Simulation summary

[rev-vdW-DF2//r2SCAN+rVV10] bare Ru(0001) slab, reaction MoCl5 → MoCl4* + Cl* at a full inhibitor layer of (dimethylamino)trimethylsilane (bound by SiMe3(NMe2) → SiC5H14N* + ½ H2; 1.9 per nm²), A = 1.57 nm² per cell (remark: not checked against measurements; the inhibitors move aside, over an unknown barrier): ETS relative to the separated reactants = -4.39 eV, activation energy from the adsorbed state = 0.11 eV, inhibitor-induced shift in transition-state energy (inhibited minus uninhibited surface, each at its best site) = 0.69 eV, ΔE_rxn (separated reactants → adsorbed products) = -4.74 eV
[optB88-vdW//r2SCAN+rVV10] amorphous Al₂O₃ with 7.2 OH/nm², reaction O-H* + MoO2Cl2 → O-MoO2Cl* + HCl at a full inhibitor layer of 1-octanethiol (bound by OctSH + OH* → C8H17S* + H2O; 4.5 per nm²), less one molecule per cell,, A = 1.11 nm² per cell (remark: not checked against measurements; one patch of a glass that a learned potential made; the slab has a lower form): ETS relative to the separated reactants = -0.11 eV, activation energy from the adsorbed state = 0.70 eV, reaction energy to the fully separated products, referenced to the separated reactants = 0.19 eV
[HSE06-D3(BJ)//r2SCAN+rVV10] methylated a-SiO₂ (SiOCH model) with 2.8 Si-CH₃ and 1.4 OH per nm², reaction [C4H10O3Si]H* + RuO4 → [C4H10O3Si]ORuO2(OH)* at a full inhibitor layer of butyltrihydroxysilane (bound by Si(nBu)(OH)3 → SiC4H11O3* + H*; 2.8 per nm²), A = 1.45 nm² per cell (remark: not checked against measurements; an unconfirmed saddle; its electronic state is in doubt; one patch of a glass that a learned potential made; the slab may have a lower form): ETS relative to the separated reactants = 0.47 eV, activation energy from the adsorbed state = 0.97 eV
[optB88-vdW//r2SCAN+rVV10] amorphous Si₃N₄ with surface densities of 4.3 NH₂ and 4.3 NH per nm², reaction N-H* + HfCl4 → N-HfCl3* + HCl at a full inhibitor layer of CF3COOH (bound by CF3COOH + NH2* → C2O2F3* + NH3; 3.4 per nm²), less one molecule per cell,, A = 1.16 nm² per cell (remark: not checked against measurements; its edge-sharing tetrahedra may be unusually reactive; one patch of a glass that a learned potential made; the slab has a lower form): ETS relative to the separated reactants = -0.13 eV, activation energy from the adsorbed state = 0.91 eV, inhibitor-induced shift in transition-state energy (inhibited minus uninhibited surface, each at its best site) = 1.09 eV, ΔE_rxn (separated reactants → adsorbed products) = -0.36 eV, reaction energy to the fully separated products, referenced to the separated reactants = 0.03 eV
[r2SCAN+rVV10] bare TiN(100), reaction Ru(EtCp)(dmpd) → Ru(EtCp)* + dmpd* (Ru(EtCp)(dmpd) = (2,4-dimethylpentadienyl)(ethylcyclopentadienyl)ruthenium) at a full inhibitor layer of bis(dimethylamino)dimethylsilane (bound by SiMe2(NMe2)2 → SiC4H12N* + C2H6N*; 1.1 per nm²), less one molecule per cell,, 1.78 nm² cell (remark: not checked against measurements; from a constrained structure, not a true saddle): ETS relative to the separated reactants = 1.25 eV, inhibitor-induced shift in transition-state energy (inhibited minus uninhibited surface, each at its best site) = 1.16 eV
[HSE06-D3(BJ)//r2SCAN+rVV10] amorphous WO3 with 4.1 OH per nm² (a model of tungsten's native oxide), reaction C2H3O2* + H2O → AcOH + OH* at a full inhibitor layer of acetic acid (bound by AcOH + OH* → C2H3O2* + H2O; 3.4 per nm²), 1.46 nm² cell (remark: r2SCAN+rVV10 missed its lab check on layers' densities and losses; a higher saddle may lie on the way; one patch of a glass that a learned potential made): ETS relative to the separated reactants = 0.95 eV
[optB88-vdW//r2SCAN+rVV10] bare W(110) slab, reaction MoF6 → MoF5* + F* at a full inhibitor layer of acetic acid (bound by AcOH → C2H3O2* + ½ H2; 7.4 per nm²), less one molecule per cell,, A = 1.48 nm² per cell (remark: not checked against measurements): ETS relative to the separated reactants = -0.52 eV, inhibitor-induced shift in transition-state energy (inhibited minus uninhibited surface, each at its best site) = 2.19 eV
[optB88-vdW//r2SCAN+rVV10] amorphous HfO₂ with 6.7 OH/nm², reaction O-H* + Hf(OtBu)4 → O-Hf(OtBu)3* + tBuOH (Hf(OtBu)4 = tetrakis(tert-butoxo)hafnium) at a full inhibitor layer of bis(dimethylamino)dimethylsilane (bound by SiMe2(NMe2)2 + H* → SiC4H12N* + C2H7N; 1.7 per nm²), A = 1.19 nm² per cell (remark: not checked against measurements; a higher saddle may lie on the way; a surface atom is drawn up, over an unknown barrier; an unconfirmed saddle; one patch of a glass that a learned potential made): ETS relative to the separated reactants = 0.06 eV, inhibitor-induced shift in transition-state energy (inhibited minus uninhibited surface, each at its best site) = 2.11 eV
[optB88-vdW//r2SCAN+rVV10] bare Cu(111), reaction [C6H4N3]* + HfCp(NMe2)3 → NMe2* + [C6H4N3]Hf(C5H5)(NMe2)2* (HfCp(NMe2)3 = (cyclopentadienyl)tris(dimethylamido)hafnium) at a full inhibitor layer of benzotriazole (bound by benzotriazole → C6H4N3* + ½ H2; 4.7 per nm²), less one molecule per cell,, 1.48 nm² cell (remark: not checked against measurements; a higher saddle may lie on the way; a surface atom is drawn up, over an unknown barrier; from a constrained structure, not a true saddle): ETS relative to the separated reactants = 1.24 eV, activation energy from the adsorbed state = 2.29 eV